At the PET-OMAD-S (machine-learned potential) level, Hf3GaN in Cmcm shows a bulk modulus B of 146 GPa.